First-principles data

G0W0@ωB97X-D3(BJ)//ωB97X-D3(BJ) gives gaseous SiMe(SH) (name: methyl(sulfanyl)silicon) a binding energy of occupied level 7 (counted from the highest, with levels of like energy grouped) of 15.9 eV.
r2SCAN+rVV10//rev-vdW-DF2 gives the reaction Rh(cyclo[CCH2CH2CHCHCH2CH2CH])(acac)* → Rh(acac)* + cyclo[CCH2CH2CHCHCH2CH2CH]* on Rh(100) (acac: acetylacetonate) (remark: the same calculation in rev-vdW-DF2 missed its lab check; a much lower path may exist; DFT didn't follow the whole path) an activation barrier from the adsorbed reactant of 1.45 eV.
HSE06 hybrid DFT predicts that the Sc-vacancy pair (ScHf–VO) in monoclinic HfO2 (charge +2, spin 1/2, on the O site with 3 Hf at a mean 2.08 Å, about C1 symmetry, nucleus: Sc with 6 O at 2.04 to 2.17 Å, part of the defect, 2.17 Å from the atom with the most spin) has a net spin on the atom (in its Voronoi cell) of -0.009 electrons, a net s spin on the atom (in its PAW sphere) of -0.001 electrons, a net p spin on the atom (in its PAW sphere) of -0.001 electrons and a net d spin on the atom (in its PAW sphere) of -0.009 electrons.
r2SCAN+rVV10//rev-vdW-DF2 gives the reaction Ni(tmeda)(CH3)Cl* + H* → Ni(tmeda)Cl* + CH4* on Al-terminated NiAl(100) (tmeda: tetramethylethylenediamine) (remark: the same calculation in rev-vdW-DF2 missed its lab check; a bond is so stretched that an adsorbate may be little more than its pieces) an activation barrier from the separately adsorbed reactants of 1.21 eV.